Simulation summary

CdCoO3 (space group C2/c)
functional: SevenNet-l3i5 (machine-learned potential)
minimum optical phonon frequency ω_min at the Γ point (imaginary modes negative): 45.73 cm⁻¹